Simulation summary

Calculations on an orthorhombic (Pca2_1) Hf0.5Zr0.5O2(001) ferroelectric capacitor with Ti-terminated TiN(111) electrodes at zero bias (8 cation planes thick, ordered alloy, rock-salt TiN strained to fit the film, abrupt single-domain model, polarization counted from cubic fluorite, with Nb in place of the metal of the electrode's first plane at its top interface, polarized toward the top interface, at the interface that the polarization points away from) with r2SCAN+rVV10 (remark: not checked against measurements) yield a 2D density of O(film)···Ti(electrode) close contacts of 22.7 per nm², a shortest O(film)–Ti(electrode) distance of 2.07 angstrom, a mean interfacial bond length between film O and electrode Ti of 2.15 angstrom, a 2D density of Zr(film)···Ti(electrode) close contacts of 12.6 per nm², a shortest Zr(film)–Ti(electrode) distance of 2.94 angstrom and a mean interfacial bond length between film Zr and electrode Ti of 3.44 angstrom.